{"compound": "2H-AlN", "system": "nearest-neighbor Hf_Al–N_i pair, charge +1, C1 but nearly Cs symmetry, local vibrational mode: the only one, mainly a stretch of N-N", "method": "r²SCAN", "remark": "the structure changed as it relaxed", "mode frequency (harmonic) [1/cm]": 1294, "harmonic frequency ω with nitrogen-15 substituted for the defect's nitrogen-14 atom [1/cm]": 1274, "harmonic vibrational wavenumber after ¹⁴N → ¹⁵N isotopic substitution of one N atom 1.36 Å from the defect's N [1/cm]": 1273}
{"compound": "clean (110)-oriented GaAs surface", "system": "reaction NH2N(CH3)2(g) → NH2* + N(CH3)2* (dissociative adsorption; NH2 goes to the As atom and N(CH3)2 to the Ga atom) at two bonded surface atoms (bare Ga and bare As), 1.35 nm² cell", "method": "r2SCAN+rVV10", "zero-point vibrational energy (ZPVE) correction to the barrier height, measured from the adsorbed state [eV]": -0.13, "ZPE contribution to the saddle-point energy relative to the separated reactants [eV]": -0.05, "zero-point vibrational energy (ZPVE) correction to the adsorption energy of the reactant before it reacts [eV]": 0.08, "ΔZPE of reaction (separated reactants → product) [eV]": 0.00}
{"compound": "otherwise clean 2×1-reconstructed Si(001) with one C atom at the closest like top site that shares no bond with the site", "system": "reaction SiH2Cl* → SiH2* + Cl* (decomposition of an adsorbed fragment; the group's Cl moves to a surface Si atom that is three or more bonds from its site, and its Si atom bonds to a surface Si atom that is two bonds from its site) at the two atoms of one dimer (Si-SiH2Cl and Si-Cl), 2.36 nm² cell", "method": "rev-vdW-DF2//r2SCAN+rVV10", "remark": "r2SCAN+rVV10 missed its lab check on barriers; a state with two lone dangling bonds may have a lower, spin-polarized form; the reference surface relaxed to a lower form", "reverse activation barrier E_a(rev) [eV]": 0.78}
{"compound": "cation–anion co-doped tetragonal HfO2 (P42/nmc) with La on 12.5% of cation sites and F on 6.25% of anion sites", "system": "stress-free, one quasi-random Hf28La4O60F4 cell", "method": "r²SCAN", "remark": "not checked against measurements; the tetragonal cell is distorted, and is tetragonal only on average", "tr(ε_∞)/3": 4.57}
{"compound": "HfZrO4", "space_group": "Pc", "system": "F on O's site next to F on O's site, polar orthorhombic phase, Hf and Zr in alternate (001) planes, charge -1, spin 1/2, on the O site with 1 Hf and 2 Zr at a mean 2.11 Å and the O site with 1 Hf and 2 Zr at a mean 2.11 Å, about C1 symmetry, nucleus: Zr with 6 O at 2.09 to 2.55 Å and 1 F at 2.14 Å, 3.31 Å from the atom with the most spin", "method": "HSE06", "remark": "not checked against measurements; this charge is never the stable one", "C_Q(⁹¹Zr) [MHz]": 35.4, "quadrupole asymmetry parameter": 0.51}
{"compound": "SiH3CH3* → SiH2CH3* + H* on Mo3Si(110), Si-terminated, 3.7 PF3 nm⁻² precoverage", "system": "1.35 nm² cell", "method": "r2SCAN+rVV10//rev-vdW-DF2", "remark": "the same calculation in rev-vdW-DF2 missed its lab check on clean surfaces' barriers; the layer rearranges into a higher form than its reference, and a lower one may exist; the saddle has no imaginary mode on a rigid slab", "activation energy (E_a) relative to the adsorbed reactant state [eV]": 0.07, "reverse activation barrier from the separately adsorbed products [eV]": 0.16}
{"compound": "normal Si–Si bond with one extra Cl near the interface of Si(001) with nitrided SiO2", "system": "1.2 Å into the Si from interface 1", "method": "HSE06", "remark": "one site in one model; a metastable level; the defect moves or rebonds away from this site; this method missed its lab check", "(+1/0) charge transition level above the Si VBM [eV]": 0.79, "(0/-1) charge transition level above the Si VBM [eV]": 0.22}
{"compound": "amorphous In-Ga oxide (In:Ga = 1:2)", "system": "O atom (of a hydroxyl; neighbours Ga at 1.85 Å (which has 4 O), In at 2.15 Å (6 O); H at 0.974 Å; 0.97 Å from the defect) at interstitial H (charge +1; as a hydroxyl; nearest metals Ga at 2.4 Å, In at 2.6 Å, In at 2.7 Å, In at 3.0 Å and Ga at 3.1 Å), 1 eV broadening, energy scale calibrated to ZnO's measured peak", "method": "r2SCAN with a full core hole", "remark": "not checked against measurements; a learned potential made the glass", "σ_peak of the O K-edge absorption (single peak) [Mb]": 1.33}
{"compound": "amorphous In-Ga-Zn oxide (In:Ga:Zn = 2:1:3)", "system": "O atom (bonded to 1 In and 3 Zn at 1.90 to 2.11 Å), defect-free, quenched sample 6", "method": "r²SCAN", "remark": "such values missed their lab check; a learned potential made the glass", "¹⁷O C_Q [MHz]": -2.97, "η (EFG)": 0.43}
{"compound": "Si2N2O", "space_group": "Cmc21", "system": "S migration by the interstitial mechanism, path: the lowest for long-range travel along one line, charge 0", "method": "HSE06", "remark": "not checked against measurements", "diffusion barrier [eV]": 0.55}
{"compound": "α-quartz SiO2(10-10) with 7.6 vicinal silanols per nm²", "system": "band of the umbrella of CH3 bonded to Si (3 modes per cell) at the reacting site after the step O-H* + SiMe3(NMe2) → O-SiMe3* + HNMe2, 1.3 nm² cell", "method": "HSE06-D3(BJ)", "remark": "not checked against measurements; the product may have lower forms", "integrated IR absorption intensity per cell, polarised along the surface normal [km/mol]": 19}
{"compound": "diamond cubic Si", "space_group": "Fd-3m", "system": "Au on Si's site next to interstitial Fe, charge -1, spin 2, about Cs symmetry, nucleus: Si with 3 Si at 2.33 to 2.34 Å, 1 Au at 2.41 Å and 1 Fe at 2.88 Å, 2.88 Å from the atom with the most spin", "method": "PBEsol on HSE06 geometries", "remark": "the ground state is unsure; another electronic state than HSE06's; not a gapped ground state in this method; the isotropic part lacks core polarization", "²⁹Si isotropic hyperfine coupling constant [MHz]": -11.7, "A_dip(²⁹Si) (A∥ = A_iso + 2A_dip) [MHz]": -1.50}
{"compound": "Si(CH3)(CHCH2)* on Al/Cu-terminated θ-CuAl2(101)", "method": "rev-vdW-DF2", "remark": "the surface itself rearranges", "net atoms-in-molecules (AIM) charge of the adsorbate [e]": -1.50, "ΔΦ upon adsorption (1 adsorbate per 1.41 nm²) [eV]": -0.36, "highest harmonic vibrational frequency of the adsorbate [1/cm]": 3025}
{"compound": "hydroxylated monoclinic HfO2(-111) surface (2.3 terminal OH/nm², 2.3 bridging OH/nm²)", "system": "F atom (in F3S; bonded to S; F-S 1.59 Å; one of 2 alike) of reacted SF4 (split into F3S (on O) and F (on Hf)), coverage 0.76 per nm²", "method": "PBEsol ΔSCF on r2SCAN+rVV10 geometries", "remark": "its lab check passed, but had no case like this; other products may be lower", "F 1s binding energy (referenced to the vacuum level of the adsorbate-free surface, calibrated to one measured line) [eV]": 692.23}
{"compound": "free-standing fluorite-type CeO2 (Fm-3m) nanosheet with (100) faces and 6 cation layers", "system": "with 1 HCl taken up on each face per 29 Å² cell", "method": "one-shot HSE06 on r2SCAN+rVV10 orbitals and geometries", "remark": "not checked against measurements; sensitive to the arrangement of H; one-shot gaps come out too wide in this compound; the k-mesh can miss a band edge", "χ (mean of both faces) [eV]": 4.27, "theoretical band-gap energy (counting any surface states) [eV]": 4.13}
{"compound": "single F adatom on bare W-terminated WC(0001)", "method": "transition-state theory on RPBE with r2SCAN+rVV10's prefactor", "remark": "the same calculation in r2SCAN+rVV10 missed its lab check on barriers", "single-path hopping rate in the most favourable direction at 25 °C [s⁻¹]": 2.4e+06, "single-path hopping rate in the most favourable direction at 100 °C [s⁻¹]": 4.9e+07, "single-path hopping rate in the most favourable direction at 250 °C [s⁻¹]": 1.5e+09, "single-path hopping rate in the most favourable direction at 400 °C [s⁻¹]": 1e+10}
{"compound": "amorphous In-Ga oxide (In:Ga = 3:1)", "system": "In atom (bonded to 6 O at 2.08 to 2.34 Å), defect-free, quenched sample 6", "method": "r²SCAN", "remark": "such values missed their lab check, which had only other elements; a learned potential made the glass", "¹¹⁵In C_Q [MHz]": 115, "η (EFG)": 0.75}
{"compound": "baddeleyite (ZrO2)", "system": "nearest-neighbor Sc_Zr–Y_Zr pair, charge -1, spin 1/2, about C1 symmetry, nucleus: O with 2 Zr at 2.00 to 2.12 Å and 1 Y at 2.17 Å, 2.9 Å from the atom with the most spin", "method": "HSE06", "remark": "this charge is never the stable one", "p-projected spin magnetization within the atom's PAW sphere [electrons]": 0.022}
{"compound": "gaseous SiCl3(hmds)⁻", "system": "doublet, anion of: (bis(trimethylsilyl)amino)trichlorosilane", "method": "ωB97X-D3(BJ)", "shortest Si–Cl bond length (central atom to ligand) [Å]": 2.118, "longest Si(center)–Cl(ligand) distance [Å]": 2.304, "center-to-ligand Si-N separation [Å]": 1.749, "smallest Cl-Si-Cl angle (at the central atom) [degrees]": 95, "largest Cl-Si-Cl angle (at the central atom) [degrees]": 158, "smallest Cl-Si-N angle (at the central atom) [degrees]": 97}
{"compound": "protonolysis reaction SiBr3NH2(g) + NH3(g) → SiBr2(NH2)2(g) + HBr(g)", "method": "PW6B95-D3(BJ)//ωB97X-D3(BJ)", "remark": "the same calculation in ωB97M-V missed its lab check on activation energies", "298 K activation enthalpy for the singlet channel measured from the separated-reactant asymptote [kJ/mol]": 15.9}
{"compound": "glassy As2Se3", "system": "reaction As-Se + H2 → As-H + H-Se of one molecule with one As-Se bond, at one 2.42 Å bond picked as typical, with the attacked As bonded to 3 Se, and the leaving Se to 2 As at an angle of 91° to the bond", "method": "r2SCAN on r2SCAN+rVV10 geometries", "remark": "not checked against measurements; a learned potential made the glass", "reactant complex energy with respect to the isolated molecule and the empty glass [eV]": 0.16}
{"compound": "hexagonal GaN", "system": "nearest-neighbor B_Ga–N_i pair, charge 0, Cs symmetry, local vibrational mode: the 2nd highest of 10, shared by the defect's N and B", "method": "RPBE at r2SCAN's lattice", "mode frequency (harmonic) [1/cm]": 948}
{"compound": "a-InZnO (In:Zn = 1:3)", "system": "O atom (bonded to 1 In and 3 Zn; 3.34 Å from the defect) at an O vacancy holding two H (charge 0; as two H on metals; the missing O was bonded to 4 Zn; nearest metals Zn at 1.7 Å, Zn at 2.0 Å, Zn at 2.5 Å, Zn at 3.1 Å and Zn at 3.4 Å)", "method": "r²SCAN", "remark": "such values missed their lab check; a learned potential made the glass; includes a lasting rearrangement of the glass", "¹⁷O C_Q [MHz]": 3.22, "η (EFG)": 0.56}
{"compound": "MoO2I adsorbed on Mo(111)", "method": "r2SCAN+rVV10//rev-vdW-DF2", "remark": "the same calculation in rev-vdW-DF2 missed its lab check on binding energies; a pose with a barely broken bond is lower; some starts fell apart, so it may be short-lived", "harmonic ΔG_ads at 200 °C, 10 Pa [eV]": -6.08, "harmonic ΔG_ads at 300 °C, 10 Pa [eV]": -5.77, "harmonic ΔG_ads at 400 °C, 10 Pa [eV]": -5.47}
{"compound": "reaction Ru(dmbd)(CO)3(g) + 5 O3(g) → Ru(s) + 9 CO2(g) + 5 H2(g)", "system": "dmbd: 2,3-dimethylbutadiene", "method": "r2SCAN+rVV10//rev-vdW-DF2", "remark": "this method missed its lab check, putting depositions too far uphill", "reaction energy (electronic) [eV]": -38.01, "free energy of reaction, ΔG_r, at 200 °C and a partial pressure of 1 bar for each gas [eV]": -43.25, "free energy of reaction, ΔG_r, at 300 °C and a partial pressure of 1 bar for each gas [eV]": -44.21, "free energy of reaction, ΔG_r, at 400 °C and a partial pressure of 1 bar for each gas [eV]": -45.16}
{"compound": "an adlayer of CH3 on Al-terminated NiAl(100)", "system": "1.0 nm² cell", "method": "r2SCAN+rVV10//rev-vdW-DF2", "remark": "not checked against measurements; a forced packing, past saturation", "coverage-averaged adsorption energy at 12.1/nm², per adsorbate, negative when stable [eV]": -1.77}
{"compound": "free monolayer of h-BN", "system": "one impact of a neutral 25 eV F atom, incident along the normal, on a line that passes 0.71 Å from B at the top and 0.73 Å from N at the top, slab at 0 K", "method": "r²SCAN", "remark": "not checked against measurements; one trajectory, not a mean", "residual energy change of the relaxed slab with the F and everything it emitted, at rest, versus the pristine slab and the isolated projectile [eV]": -1.41}
{"compound": "hydroxylated α-Al2O3(0001) surface with 5.1 terminal and 5.1 bridging OH groups per nm²", "system": "C atom (in C6H8N, which has no bond to the surface; bonded to H and 2 C; one of 5 alike) of reacted aniline (turned into C6H8N (with H from the slab, with no bond to the surface)), coverage 0.73 per nm²", "method": "HSE06 ΔSCF on r2SCAN+rVV10 geometries", "remark": "other products may be lower", "C 1s binding energy (referenced to the vacuum level of the adsorbate-free surface, calibrated to one measured line) [eV]": 291.36}
{"compound": "a-InGaO (In:Ga = 1:1)", "system": "O atom (bonded to 3 In and 1 Ga; 3.52 Å from the defect) at an O vacancy holding one H (charge -1; as H on metal; the missing O was bonded to 2 In and 2 Ga; nearest metals Ga at 1.9 Å, In at 2.1 Å, In at 2.2 Å, Ga at 2.3 Å and Ga at 3.6 Å)", "method": "r²SCAN", "remark": "such values missed their lab check; a learned potential made the glass; metals trap two of the electrons, and in HSE06 such forms are almost never as stable as charge +1", "¹⁷O C_Q [MHz]": -3.37, "η (EFG)": 0.24}
{"compound": "thermal ALD cycle Ni(PF3)4 → purge → AlI3 → purge → H2 → purge for Ni2Al3 on the Al-terminated (10-11) surface of Ni2Al3", "system": "doses: 10 Pa for 2 s then 100 Pa for 10 s then 100 Pa for 10 s, with 5 s purges", "method": "a mean-field microkinetic model on r2SCAN+rVV10//rev-vdW-DF2 (worse than guessing on published processes)", "remark": "this model missed its lab check; no growth of Ni2Al3; that may be false, as this functional puts deposition too far uphill; not yet steady", "net Al atom uptake per ALD cycle at 400 °C [atoms/nm²]": -0.017, "net Ni atom uptake per ALD cycle at 400 °C [atoms/nm²]": -0.010}
{"compound": "wurtzite GaN with Li on 4.17% of the cation sites and Ta on 4.17% of the cation sites", "system": "stress-free, one quasi-random Ga44Li2Ta2N48 cell, single domain", "method": "r²SCAN", "remark": "not checked against measurements", "piezoelectric coefficient e33 [C/m2]": 0.80, "piezoelectric coefficient e31 [C/m2]": -0.38, "piezoelectric coefficient e15 [C/m2]": -0.25, "thin-film piezoelectric stress constant e31,f (clamped) [C/m2]": -0.59}
{"compound": "Hf_In point defect close to the interface of amorphous HfO2 on amorphous In2O3", "system": "1.6 Å into the amorphous In2O3 from interface 1, at a site bonded to 6 O", "method": "HISS", "remark": "one site in one model; shallow levels aren't counted", "thermodynamically stable charge state for all Fermi levels in the gap of amorphous In2O3 [e]": 1}